Computed values

An aluminum–nitrogen defect pair (Al_{Hf}–N_{O}) in polar orthorhombic HfO2 [Pca21] (charge -1, spin 1/2, on the O site with 3 Hf at a mean 2.10 Å, about C1 symmetry, nucleus: Hf with 6 O at 2.02 to 2.31 Å and 1 N at 2.22 Å, 2.22 Å from the atom with the most spin, mean of 2 alike) was studied in DD-PBE0 on HSE06 geometries (remark: the electron may be partly the host's own), where its net spin on the atom (in its Voronoi cell) equals -0.004 electrons. Within r2SCAN on HSE06 geometries, a silicon–carbon defect pair (Si_{C}–C_{i}) in 4H-CSi [P63mc] (4H polytype, charge +1, spin 1/2, on the quasi-cubic site of C, about Cs symmetry, nucleus: C with 4 Si at 1.82 to 1.87 Å, 2.7 Å from the atom with the most spin, mean of 2 alike) (remark: this charge is never the stable one) is found to have a net spin on the atom (in its Voronoi cell) of 0.017 electrons. Within PBEsol on HSE06 geometries, a fluorine–magnesium defect pair (F_{O}–Mg_{Zr}) in monoclinic O2Zr (charge 0, spin 1/2, on the O site with 3 Zr at a mean 2.09 Å, about C1 symmetry, nucleus: F with 1 Mg at 2.06 Å and 2 Zr at 2.16 to 2.26 Å, part of the defect, 2.74 Å from the atom with the most spin) (remark: this charge is never the stable one) is found to have a net spin on the atom (in its Voronoi cell) of 0.002 electrons. A palladium dopant on a gallium site (Pd_{Ga}) in cubic AsGa (charge 0, spin 3/2, about Td symmetry, nucleus: Ga with 4 As at 2.45 Å, 8.01 Å from the atom with the most spin, mean of 12 alike) was studied in PBEsol on HSE06 geometries (remark: the ground state is unsure), where its net spin on the atom (in its Voronoi cell) equals 0.008 electrons. A silicon–yttrium defect pair (Si_{La}–Y_{La}) in A-type La2O3 (charge 0, spin 1/2, about Cs symmetry, nucleus: La with 7 O at 2.37 to 2.75 Å, 7.0 Å from the atom with the most spin) was studied in DD-PBE0 on HSE06 geometries (remark: this charge is never the stable one), where its net spin on the atom (in its Voronoi cell) equals 0.003 electrons. An interstitial hydrogen atom (H_{i}) in ZB InP (charge 0, spin 1/2, about C3v symmetry, nucleus: In with 3 P at 2.58 Å, with the most spin) was studied in DD-PBE0 on HSE06 geometries (remark: this charge is never the stable one), where its net spin on the atom (in its Voronoi cell) equals 0.340 electrons. A gold–indium defect pair (Au_{Si}–In_{Si}) in diamond cubic Si [Fd-3m] (charge +1, spin 1/2, about Cs symmetry, nucleus: Si with 3 Si at 2.33 to 2.35 Å and 1 In at 2.54 Å, 6.27 Å from the atom with the most spin) was studied in r2SCAN on HSE06 geometries, where its net spin on the atom (in its Voronoi cell) equals 0.049 electrons.